DFT results

Al-terminated RuAl(100): AlH3(N(CH3)3)* -> AlH2(N(CH3)3)* + H*
functional: RPBE//rev-vdW-DF2
remark: this method puts whole depositions too far uphill
reaction energy (each species adsorbed separately): 0.59 eV

oxygen vacancy in amorphous gallium–zinc oxide (Ga:Zn atomic ratio 1:2), realization no. 7 of the 156-atom cell, electron chemical potential at the CBM, atomic reference ½O2
functional: r²SCAN
remark: a learned potential made the glass; not checked against measurements
formation energy at the most stable site (charge +2): 2.62 eV
formation energy at the most stable site (charge 0): 3.00 eV

a free-standing (101) film of 5 cation layers cut from tetragonal (P42/nmc) ZrO2, indexed on a 3.6 × 3.6 × 5.2 Å cell, with 4 H2O taken up on each face per 45 Å² cell
functional: r²SCAN+rVV10
remark: not checked against measurements
energy relative to the bulk monoclinic (P21/c) phase and free H2O at 0 K: -22.4 meV per cation
energy of the crystal that it was cut from relative to the bulk monoclinic (P21/c) phase: 60.9 meV per cation

B-doped layered hexagonal Al0.67Sc0.33N (16.7% of cation sites, layers held flat), in-plane lattice fixed to that of wurtzite (0001) at +2% biaxial strain, one Al24Sc16B8N48 special quasirandom structure
functional: HSE06 on r²SCAN+rVV10 geometries
remark: not checked against measurements
energy relative to the wurtzite film: 210.9 meV per formula unit

gas-phase dissociative ionization e⁻ + HfCp2Br → HfCpBr + Cp⁺ + 2 e⁻
functional: r²SCAN-D4//ωB97X-D3(BJ)
remark: not checked against measurements; a ground state's spin is unsure
thermochemical threshold energy at 0 K: 12.71 eV

Wulff shape of anatase (I41/amd) TiO2, bare, built from the faces (001), (100), (101), (110), (112)
functional: r²SCAN+rVV10
remark: not checked against measurements
area share of the (101) faces: 93 %
area share of the (001) faces: 7 %
area share of the (112) faces: 0.0 %
area share of the (100) faces: 0.0 %
area share of the (110) faces: 0.0 %

WCl6 adsorbed on the hydroxylated α-Al2O3 (0001) surface (15.3 bridging OH nm⁻²), molecular adsorption, coverage 0.73 nm⁻²
functional: r²SCAN+rVV10
remark: the gap nearly closes, so it's sensitive to the cell and method
net Bader charge on the adsorbate: -0.08 e
vacuum level shift on adsorption: 0.33 eV

electron-induced heterolysis MgCl(NH2) → MgCl⁺ + NH2⁻ in the gas phase
functional: r²SCAN-D4//ωB97X-D3(BJ)
remark: not checked against measurements
thermochemical threshold energy at 0 K: 10.56 eV

Si2ON2 (Cmc21), Ru on Si's site
functional: HSE
remark: less sure for a partly filled d or f shell; a charge may not be stable; the host's gap may be too narrow
transition level above valence band (-1/-2): 5.08 eV
transition level below conduction band (-1/-2): 1.52 eV
transition level above valence band (-2/-3): 5.19 eV
transition level below conduction band (-2/-3): 1.40 eV

a-InGaZnO4 at a low density of 5.53 g/cm³, In atom (bonded to 5 O at 2.06 to 2.40 Å), pristine structure from quench run 6
functional: LAK on r²SCAN geometries
remark: such values missed their lab check, which had only other elements; a learned potential made the glass
quadrupole coupling C_Q of ¹¹⁵In: -306 MHz

the first transition state in the aqueous cleavage of the Si-N bond of Si(OH)3-N(SiH3)2 (a cluster model of silicon nitride) by NH2O⁻, 3 further explicit waters, etchant at 1 mol/L, associative path; at this point: Si-O forms
functional: ωB97M-V/SMD//B3LYP-D4
Si-N Wiberg bond order (bond to the leaving group): 0.69
intrinsic atomic orbital charge on the central Si: 1.84 e
intrinsic atomic orbital charge on the leaving N: -1.34 e
Si-O Wiberg bond order (forming bond): 0.18

TiCl3⁺ formation from gas-phase TiCl3Br (e⁻ + TiCl3Br → TiCl3⁺ + Br + 2e⁻)
functional: r²SCAN-D4//ωB97X-D3(BJ)
remark: not checked against measurements
thermochemical threshold energy at 0 K: 12.19 eV

an isolated pair of neutral He and Hf atoms, lowest electronic state found, relative to the separate atoms
functional: scalar-relativistic CCSD(T)
remark: not checked against measurements; lacks spin-orbit coupling, which matters here
interaction energy (1.2 Å apart): 9.111 eV
interaction energy (1.3 Å apart): 5.851 eV
interaction energy (1.4 Å apart): 3.762 eV
interaction energy (1.5 Å apart): 2.446 eV
interaction energy (1.6 Å apart): 1.630 eV
interaction energy (1.8 Å apart): 0.832 eV

WN (Pm-3m), interstitial Si
functional: r²SCAN
Bader charge of Si: 3.21 e
magnetic moment of Si: 0.0 μB
relaxation volume: 8.0 Å³
shortest Si-N distance: 1.87 Å

amorphous Si3N4 surface with 4.3 NH2 nm⁻² and 4.3 NH nm⁻², (ethylcyclopentadienyl)(pyrrolyl)ruthenium adsorbed on a full inhibitor layer of acetylacetone (enol) (bound by Hacac + NH2* → C5H7O2* + NH3; 3.4 per nm²), less one molecule per cell,, lateral cell area 1.16 nm², under 10 Pa of gas
functional: transition-state theory on r²SCAN+rVV10
remark: not checked against measurements; one patch of a glass that a learned potential made; the slab has a lower form; with estimated vibrations
log10 of the equilibrium fractional coverage by the intact molecule, ignoring reactions (250 °C): -6.5

(21-30)-oriented 180° domain wall in ZnS with the wurtzite structure, array of kinks spaced 2.5 cells apart on an IDB*, wall moves as the kinks move, -4% equibiaxial strain in the (0001) plane
functional: r²SCAN+rVV10
remark: this method missed its lab check
expansion across the wall: 9 pm